Calculated properties

## Sn3S2Se4 in C2/m, sheet, 1 layer
HSE06@PBE results
calculated electronic band gap: 1.61 eV